First-principles data

| Crystal | System | Functional | Remark | Result |
|---|---|---|---|---|
| adlayer of ZrCp on Al-terminated D023-ZrAl3(110) | 2.45 nm² cell | optB88-vdW//rev-vdW-DF2 | not checked against measurements; at best metastable in rev-vdW-DF2; a forced packing, past saturation | average formation energy per adsorbate with respect to solid Zr, CH4 gas and H2 gas, 4.5 adsorbates/nm² 4.28 eV |
| adlayer of atomic Al on Al/Cu-terminated η2-CuAl(001) (axes b < c < a) | 1.23 nm² cell | rev-vdW-DF2 | not checked against measurements | E_f per adsorbate at 12.2 nm⁻² (average, referenced to bulk Al) -0.01 eV; E_f per adsorbate at 14.6 nm⁻² (average, referenced to bulk Al) 0.00 eV; E_f per adsorbate at 17.0 nm⁻² (average, referenced to bulk Al) 0.04 eV |
| an adlayer of dmap on Al/Cu-terminated θ-CuAl2(101) | 1.88 nm² cell, dmap: 1-dimethylamino-2-propoxide | r2SCAN+rVV10//rev-vdW-DF2 | not checked against measurements | adlayer formation energy per adsorbate at 0.5 nm⁻², from CH4(g), H2O(g), NH3(g) and H2(g) 2.87 eV; adlayer formation energy per adsorbate at 1.1 nm⁻², from CH4(g), H2O(g), NH3(g) and H2(g) 2.94 eV; adlayer formation energy per adsorbate at 1.6 nm⁻², from CH4(g), H2O(g), NH3(g) and H2(g) 3.13 eV; adlayer formation energy per adsorbate at 2.1 nm⁻², from CH4(g), H2O(g), NH3(g) and H2(g) 3.26 eV; adlayer formation energy per adsorbate at 2.7 nm⁻², from CH4(g), H2O(g), NH3(g) and H2(g) 3.38 eV; adlayer formation energy per adsorbate at 4.3 nm⁻², from CH4(g), H2O(g), NH3(g) and H2(g) 3.72 eV |
| adsorbate layer of C2H5 on NiAl(100) with Al termination | 1.0 nm² cell | RPBE//rev-vdW-DF2 | not checked against measurements; a forced packing, past saturation | mean energy of formation per adsorbate from CH4(g) and H2(g) at 10.0 per nm² 2.48 eV; mean energy of formation per adsorbate from CH4(g) and H2(g) at 12.1 per nm² 3.52 eV |
| Ni/Ni2Al3(10-11) adlayer system with atomic Ni on the Al termination | 1.21 nm² cell | rev-vdW-DF2 | not checked against measurements; at best metastable in rev-vdW-DF2 | E_f per adsorbate at 24.0 nm⁻² (average, referenced to bulk Ni) 0.05 eV |
| an adlayer of NH on Ir(100) | 1.19 nm² cell | r2SCAN+rVV10//rev-vdW-DF2 | - | mean energy of formation per adsorbate from NH3(g) and H2(g) at 0.8 per nm² -0.33 eV; mean energy of formation per adsorbate from NH3(g) and H2(g) at 3.4 per nm² -0.31 eV; mean energy of formation per adsorbate from NH3(g) and H2(g) at 5.0 per nm² -0.09 eV; mean energy of formation per adsorbate from NH3(g) and H2(g) at 6.7 per nm² 0.02 eV; mean energy of formation per adsorbate from NH3(g) and H2(g) at 8.4 per nm² 0.08 eV; mean energy of formation per adsorbate from NH3(g) and H2(g) at 10.1 per nm² 0.12 eV |
| an adlayer of TiCp on Si/Ti-terminated Ti5Si3(0001) | 1.44 nm² cell | optB88-vdW//rev-vdW-DF2 | not checked against measurements; at best metastable in rev-vdW-DF2 | average formation energy per adsorbate with respect to solid Ti, CH4 gas and H2 gas, 4.9 adsorbates/nm² 4.28 eV |